At the PBEsol level, cubic TiAl<sub>3</sub>Ir<sub>4</sub>Co<sub>16</sub> (P-43m) shows an average volume per atom of 12 Å^3/atom.

According to PBEsol, tetragonal LaY<sub>3</sub>Ag<sub>2</sub> (P4/mmm) has an average volume per atom of 26 Å^3/atom.

At the PBEsol level, Sn2Si3Ge2C (Pm) shows an average volume per atom of 21 Å^3/atom.

According to optPBE-vdW, triclinic Ag<sub>2</sub>SnGeSi<sub>2</sub>P<sub>6</sub> (P1) has an average volume per atom of 22 Å^3/atom.

At the PBEsol level, monoclinic Rb<sub>2</sub>LaInO<sub>4</sub> (P2/m) shows an average volume per atom of 17 Å^3/atom.

According to PET-OMat-S (machine-learned potential), monoclinic TaV<sub>2</sub>Rh<sub>3</sub>Ni<sub>6</sub> (C2/m) has an average volume per atom of 12 Å^3/atom.

According to OFR2, monoclinic Al<sub>2</sub>In<sub>2</sub>AsSb<sub>3</sub> (C2) has an average volume per atom of 30 Å^3/atom.

At the r2SCAN+rVV10 level, AgCu9 (Pmmm) shows an average volume per atom of 12 Å^3/atom.